MACE-MPA-0 (machine-learned potential) gives Fe4As3PSe4 (P-1, #2) (ordered, space group P-1, 40% unlike pairs) an energy relative to the P1 ordering with 50% unlike pairs of -0.784 meV/atom.